Calculated properties

rev-vdW-DF2 run on 1T-HfS2-monolayer-supported Ni2 cluster, minimum-energy configuration found, non-reacted with the surface (remark: the same calculation in r2SCAN+rVV10 missed its lab check) finished: energy gain per atom on clustering of isolated adatoms (positive if clustering is favourable) = -0.40 eV, energy to remove one atom from the cluster as an isolated adatom = -0.80 eV, formation energy per atom relative to the bulk metal = 0.83 eV
r2SCAN+rVV10 run on 4-atom cobalt nucleus on clean TiN(111) (Ti-terminated), minimum-energy configuration found, non-reacted with the surface (remark: this method missed its lab check; the slab's magnetism may be an artefact) finished: energy gain per atom on clustering of isolated adatoms (positive if clustering is favourable) = 0.32 eV, energy to remove one atom from the cluster as an isolated adatom = 0.47 eV, cohesive energy per atom of the adsorbed cluster, including its bonding to the surface, vs. free atoms (positive = bound) = 4.50 eV, E_frag (2 + 2 atoms, fragments adsorbed) = 0.83 eV
r2SCAN+rVV10 run on niobium cluster containing 4 atoms, supported on tungsten(110), minimum-energy configuration found, non-reacted with the surface (remark: this method missed its lab check) finished: energy gain per atom on clustering of isolated adatoms (positive if clustering is favourable) = 0.41 eV, energy to remove one atom from the cluster as an isolated adatom = 0.62 eV, formation energy per atom relative to the bulk metal = 0.02 eV, cohesive energy per atom of the adsorbed cluster, including its bonding to the surface, vs. free atoms (positive = bound) = 6.74 eV, E_frag (2 + 2 atoms, fragments adsorbed) = 0.86 eV
PBEsol run on In 4-mer on monolayer hexagonal BN, minimum-energy configuration found, non-reacted with the surface (remark: the same calculation in r2SCAN+rVV10 missed its lab check) finished: energy gain per atom on clustering of isolated adatoms (positive if clustering is favourable) = 1.23 eV, energy to remove one atom from the cluster as an isolated adatom = 2.05 eV, cohesive energy per atom of the adsorbed cluster, including its bonding to the surface, vs. free atoms (positive = bound) = 1.45 eV, E_frag (2 + 2 atoms, fragments adsorbed) = 2.13 eV
PBEsol run on Cu_4 cluster on β-Si3N4(10-10) with 4.5 NH2 and 4.5 NH groups per nm², minimum-energy configuration found, non-reacted with the surface (remark: the same calculation in r2SCAN+rVV10 missed its lab check; may include a change of the surface itself) finished: energy gain per atom on clustering of isolated adatoms (positive if clustering is favourable) = 1.31 eV, energy to remove one atom from the cluster as an isolated adatom = 1.78 eV, formation energy per atom relative to the bulk metal = 1.63 eV, cohesive energy per atom of the adsorbed cluster, including its bonding to the surface, vs. free atoms (positive = bound) = 2.45 eV, E_frag (2 + 2 atoms, fragments adsorbed) = 0.86 eV
PBEsol run on a 3-atom Pt cluster on bare Si(100), with buckled dimers (p(2×2)), lowest form found, including any reaction with the surface (remark: the same calculation in r2SCAN+rVV10 missed its lab check; an atom lies within the surface; it reacts with the surface, and a lower structure may well be missing) finished: energy gain per atom on clustering of isolated adatoms (positive if clustering is favourable) = 0.74 eV
HSE06+D3(BJ)//r2SCAN+rVV10 run on Ni_2 on α-cristobalite SiO2(101) with 4.9 F/nm², minimum-energy configuration found, non-reacted with the surface (remark: the same calculation in r2SCAN+rVV10 missed its lab check; an atom lies within the surface; includes the cost of raising sunken adatoms to the surface; rests on an intact structure that is metastable against reacting with the surface; the program warned about an electronic state; the flat form isn't level) finished: energy gain per atom on clustering of isolated adatoms (positive if clustering is favourable) = 1.02 eV, energy to remove one atom from the cluster as an isolated adatom = 2.04 eV
PBEsol run on adsorbed ruthenium cluster of 5 atoms on clean monoclinic HfO2(-111), minimum-energy configuration found, non-reacted with the surface (remark: the same calculation in r2SCAN+rVV10 missed its lab check; rests on an intact structure that is metastable against reacting with the surface) finished: energy gain per atom on clustering of isolated adatoms (positive if clustering is favourable) = 1.80 eV, energy to remove one atom from the cluster as an isolated adatom = 3.09 eV
PBEsol run on Mo_2 adsorbed on pristine rutile TiO2(110), minimum-energy configuration found, non-reacted with the surface (remark: the same calculation in r2SCAN+rVV10 missed its lab check; depends on the slab's thickness) finished: energy gain per atom on clustering of isolated adatoms (positive if clustering is favourable) = 1.02 eV, energy to remove one atom from the cluster as an isolated adatom = 2.04 eV, formation energy per atom relative to the bulk metal = 2.93 eV, cohesive energy per atom of the adsorbed cluster, including its bonding to the surface, vs. free atoms (positive = bound) = 4.19 eV
rev-vdW-DF2 run on a 4-atom Al cluster on hydroxylated α-Al2O3(0001), with 15.3 bridging OH per nm², lowest form found, unreacted with the surface (remark: the same calculation in r2SCAN+rVV10 missed its lab check; may include a change of the surface itself; a cluster changed between flat and heaped in this method; the flat form isn't level) finished: energy gain per atom on clustering of isolated adatoms (positive if clustering is favourable) = 0.84 eV, formation energy per atom relative to the bulk metal = 1.28 eV, cohesive energy per atom of the adsorbed cluster, including its bonding to the surface, vs. free atoms (positive = bound) = 2.07 eV, E_frag (2 + 2 atoms, fragments adsorbed) = 2.44 eV
RPBE run on indium cluster containing 2 atoms, supported on ruthenium(0001), minimum-energy configuration found, non-reacted with the surface (remark: the same calculation in r2SCAN+rVV10 missed its lab check) finished: energy gain per atom on clustering of isolated adatoms (positive if clustering is favourable) = 0.01 eV, energy to remove one atom from the cluster as an isolated adatom = 0.02 eV, cohesive energy per atom of the adsorbed cluster, including its bonding to the surface, vs. free atoms (positive = bound) = 2.71 eV
r2SCAN+rVV10 run on platinum cluster containing 5 atoms, supported on titanium(0001), minimum-energy configuration found, non-reacted with the surface (remark: this method missed its lab check; the slab's magnetism may be an artefact) finished: energy gain per atom on clustering of isolated adatoms (positive if clustering is favourable) = 0.21 eV, formation energy per atom relative to the bulk metal = -1.30 eV, cohesive energy per atom of the adsorbed cluster, including its bonding to the surface, vs. free atoms (positive = bound) = 7.41 eV, E_frag (3 + 2 atoms, fragments adsorbed) = 0.35 eV
r2SCAN+rVV10 run on a 6-atom Ag cluster on monolayer WS2, lowest form found, unreacted with the surface (remark: this method missed its lab check) finished: energy gain per atom on clustering of isolated adatoms (positive if clustering is favourable) = 1.22 eV, formation energy per atom relative to the bulk metal = 1.25 eV, cohesive energy per atom of the adsorbed cluster, including its bonding to the surface, vs. free atoms (positive = bound) = 1.92 eV, E_frag (4 + 2 atoms, fragments adsorbed) = 2.32 eV, E_frag (3 + 3 atoms, fragments adsorbed) = 2.63 eV
PBEsol run on Co_2 on clean distorted-cubic TaN(100), minimum-energy configuration found, non-reacted with the surface (remark: the same calculation in r2SCAN+rVV10 missed its lab check; a soft, vacancy-free slab, unlike the real crystal) finished: energy gain per atom on clustering of isolated adatoms (positive if clustering is favourable) = 0.41 eV, energy to remove one atom from the cluster as an isolated adatom = 0.82 eV, formation energy per atom relative to the bulk metal = 1.51 eV, cohesive energy per atom of the adsorbed cluster, including its bonding to the surface, vs. free atoms (positive = bound) = 4.31 eV
r2SCAN+rVV10 run on manganese cluster containing 4 atoms, supported on copper(111), minimum-energy configuration found, non-reacted with the surface (remark: this method missed its lab check) finished: energy gain per atom on clustering of isolated adatoms (positive if clustering is favourable) = 0.15 eV, energy to remove one atom from the cluster as an isolated adatom = 0.26 eV, cohesive energy per atom of the adsorbed cluster, including its bonding to the surface, vs. free atoms (positive = bound) = 2.86 eV, E_frag (2 + 2 atoms, fragments adsorbed) = 0.59 eV
rev-vdW-DF2 run on 2-atom Ru cluster on bare Si0.5Ge0.5(100), with buckled dimers (p(2×2)), best structure found, including reacted configurations (remark: the same calculation in r2SCAN+rVV10 missed its lab check; may include a change of the surface itself; an atom lies within the surface; it reacts with the surface, and a lower structure may well be missing) finished: energy gain per atom on clustering of isolated adatoms (positive if clustering is favourable) = 0.72 eV, formation energy per atom relative to the bulk metal = 1.07 eV, cohesive energy per atom of the adsorbed cluster, including its bonding to the surface, vs. free atoms (positive = bound) = 6.09 eV
r2SCAN+rVV10 run on monolayer WSe2 with an adsorbed Mo_5 cluster, minimum-energy configuration found, non-reacted with the surface (remark: this method missed its lab check) finished: energy gain per atom on clustering of isolated adatoms (positive if clustering is favourable) = 2.17 eV, formation energy per atom relative to the bulk metal = 3.09 eV, cohesive energy per atom of the adsorbed cluster, including its bonding to the surface, vs. free atoms (positive = bound) = 2.90 eV
RPBE run on 3-atom Cu cluster on bare NiSi(010), in the setting Pnma, whose b is the shortest axis, best structure found, including reacted configurations (remark: the same calculation in r2SCAN+rVV10 missed its lab check; it reacts with the surface, and a lower structure may well be missing; the thin slab distorts; the surface is metastable, as it has a lower form) finished: energy gain per atom on clustering of isolated adatoms (positive if clustering is favourable) = 0.04 eV, formation energy per atom relative to the bulk metal = -0.20 eV, cohesive energy per atom of the adsorbed cluster, including its bonding to the surface, vs. free atoms (positive = bound) = 3.24 eV
PBEsol run on adsorbed ruthenium cluster of 5 atoms on clean α-MoO3(010), minimum-energy configuration found, non-reacted with the surface (remark: the same calculation in r2SCAN+rVV10 missed its lab check; may include a change of the surface itself) finished: energy gain per atom on clustering of isolated adatoms (positive if clustering is favourable) = 0.89 eV, formation energy per atom relative to the bulk metal = 2.11 eV, cohesive energy per atom of the adsorbed cluster, including its bonding to the surface, vs. free atoms (positive = bound) = 5.66 eV, E_frag (3 + 2 atoms, fragments adsorbed) = 0.52 eV
PBEsol run on TiC(100)-supported Ag_6 cluster (bare support), minimum-energy configuration found, non-reacted with the surface (remark: the same calculation in r2SCAN+rVV10 missed its lab check) finished: energy gain per atom on clustering of isolated adatoms (positive if clustering is favourable) = 0.66 eV, energy to remove one atom from the cluster as an isolated adatom = 0.91 eV, formation energy per atom relative to the bulk metal = 0.62 eV, cohesive energy per atom of the adsorbed cluster, including its bonding to the surface, vs. free atoms (positive = bound) = 2.47 eV, E_frag (4 + 2 atoms, fragments adsorbed) = 1.28 eV, E_frag (3 + 3 atoms, fragments adsorbed) = 0.98 eV
PBEsol run on a 5-atom Au cluster on a free monolayer of MoS2, with one top S in 16 missing, lowest form found, unreacted with the surface (remark: the same calculation in r2SCAN+rVV10 missed its lab check; each separated part has a vacancy of its own) finished: energy gain per atom on clustering of isolated adatoms (positive if clustering is favourable) = -0.42 eV, energy to remove one atom from the cluster as an isolated adatom = -0.18 eV, E_frag (3 + 2 atoms, fragments adsorbed) = -0.02 eV
RPBE run on platinum cluster containing 4 atoms, supported on tantalum(110), minimum-energy configuration found, non-reacted with the surface (remark: the same calculation in r2SCAN+rVV10 missed its lab check) finished: energy gain per atom on clustering of isolated adatoms (positive if clustering is favourable) = -0.09 eV, energy to remove one atom from the cluster as an isolated adatom = -0.06 eV, formation energy per atom relative to the bulk metal = -1.60 eV, cohesive energy per atom of the adsorbed cluster, including its bonding to the surface, vs. free atoms (positive = bound) = 6.43 eV, E_frag (2 + 2 atoms, fragments adsorbed) = 0.01 eV
HSE06+D3(BJ)//r2SCAN+rVV10 run on 1T-PtSe2-monolayer-supported Al4 cluster, minimum-energy configuration found, non-reacted with the surface (remark: the same calculation in r2SCAN+rVV10 missed its lab check; rests on an intact structure that is metastable against reacting with the surface; the flat form isn't level) finished: energy gain per atom on clustering of isolated adatoms (positive if clustering is favourable) = 0.55 eV, cohesive energy per atom of the adsorbed cluster, including its bonding to the surface, vs. free atoms (positive = bound) = 2.49 eV, E_frag (2 + 2 atoms, fragments adsorbed) = 1.42 eV
PBEsol run on a 4-atom Ti cluster on Mo(110), lowest form found, unreacted with the surface (remark: the same calculation in r2SCAN+rVV10 missed its lab check) finished: energy gain per atom on clustering of isolated adatoms (positive if clustering is favourable) = 0.43 eV, energy to remove one atom from the cluster as an isolated adatom = 0.74 eV, formation energy per atom relative to the bulk metal = -0.25 eV, cohesive energy per atom of the adsorbed cluster, including its bonding to the surface, vs. free atoms (positive = bound) = 6.07 eV, E_frag (2 + 2 atoms, fragments adsorbed) = 0.92 eV
rev-vdW-DF2 run on a 2-atom Cu cluster on bare MgO(100), lowest form found, unreacted with the surface (remark: the same calculation in r2SCAN+rVV10 missed its lab check) finished: energy gain per atom on clustering of isolated adatoms (positive if clustering is favourable) = 0.80 eV, energy to remove one atom from the cluster as an isolated adatom = 1.60 eV, formation energy per atom relative to the bulk metal = 1.75 eV, cohesive energy per atom of the adsorbed cluster, including its bonding to the surface, vs. free atoms (positive = bound) = 1.84 eV
PBEsol run on TaC(100)-supported Ta_2 cluster (bare support), minimum-energy configuration found, non-reacted with the surface (remark: the same calculation in r2SCAN+rVV10 missed its lab check) finished: energy gain per atom on clustering of isolated adatoms (positive if clustering is favourable) = 1.09 eV, energy to remove one atom from the cluster as an isolated adatom = 2.18 eV, formation energy per atom relative to the bulk metal = 2.06 eV, cohesive energy per atom of the adsorbed cluster, including its bonding to the surface, vs. free atoms (positive = bound) = 6.87 eV
PBEsol run on 2-atom W cluster on bare β-Mo2N(001), minimum-energy configuration found, non-reacted with the surface (remark: the same calculation in r2SCAN+rVV10 missed its lab check; rests on an intact structure that is metastable against reacting with the surface) finished: energy gain per atom on clustering of isolated adatoms (positive if clustering is favourable) = 0.23 eV, energy to remove one atom from the cluster as an isolated adatom = 0.47 eV, formation energy per atom relative to the bulk metal = 2.54 eV, cohesive energy per atom of the adsorbed cluster, including its bonding to the surface, vs. free atoms (positive = bound) = 6.60 eV
r2SCAN+rVV10 run on tungsten cluster containing 2 atoms, supported on rhodium(111), minimum-energy configuration found, non-reacted with the surface (remark: this method missed its lab check; the slab's magnetism may be an artefact) finished: energy gain per atom on clustering of isolated adatoms (positive if clustering is favourable) = -0.09 eV, energy to remove one atom from the cluster as an isolated adatom = -0.19 eV, formation energy per atom relative to the bulk metal = 2.08 eV, cohesive energy per atom of the adsorbed cluster, including its bonding to the surface, vs. free atoms (positive = bound) = 6.28 eV
rev-vdW-DF2 run on AlN(10-10)-supported Ru_5 cluster (bare support), minimum-energy configuration found, non-reacted with the surface (remark: the same calculation in r2SCAN+rVV10 missed its lab check; a larger cell may hold a lower, longer shape) finished: energy gain per atom on clustering of isolated adatoms (positive if clustering is favourable) = 1.53 eV, energy to remove one atom from the cluster as an isolated adatom = 2.35 eV, formation energy per atom relative to the bulk metal = 2.06 eV, cohesive energy per atom of the adsorbed cluster, including its bonding to the surface, vs. free atoms (positive = bound) = 5.09 eV, E_frag (3 + 2 atoms, fragments adsorbed) = 3.06 eV
RPBE run on Al_6 on bare β-Mo2N-type tetragonal W2N(001), minimum-energy configuration found, non-reacted with the surface (remark: the same calculation in r2SCAN+rVV10 missed its lab check; the surface is metastable, as it has a lower form) finished: energy gain per atom on clustering of isolated adatoms (positive if clustering is favourable) = -0.01 eV, energy to remove one atom from the cluster as an isolated adatom = -0.32 eV, formation energy per atom relative to the bulk metal = -0.46 eV, cohesive energy per atom of the adsorbed cluster, including its bonding to the surface, vs. free atoms (positive = bound) = 3.62 eV, E_frag (4 + 2 atoms, fragments adsorbed) = -0.05 eV, E_frag (3 + 3 atoms, fragments adsorbed) = -0.29 eV
RPBE run on titanium cluster containing 3 atoms, supported on iridium(111), minimum-energy configuration found, non-reacted with the surface (remark: the same calculation in r2SCAN+rVV10 missed its lab check) finished: energy gain per atom on clustering of isolated adatoms (positive if clustering is favourable) = -0.29 eV, energy to remove one atom from the cluster as an isolated adatom = -0.45 eV, formation energy per atom relative to the bulk metal = -0.99 eV, cohesive energy per atom of the adsorbed cluster, including its bonding to the surface, vs. free atoms (positive = bound) = 5.81 eV
PBEsol run on Ru_5 on graphene, minimum-energy configuration found, non-reacted with the surface (remark: the same calculation in r2SCAN+rVV10 missed its lab check) finished: energy gain per atom on clustering of isolated adatoms (positive if clustering is favourable) = 2.16 eV, energy to remove one atom from the cluster as an isolated adatom = 3.65 eV, formation energy per atom relative to the bulk metal = 3.28 eV, cohesive energy per atom of the adsorbed cluster, including its bonding to the surface, vs. free atoms (positive = bound) = 4.49 eV, E_frag (3 + 2 atoms, fragments adsorbed) = 4.77 eV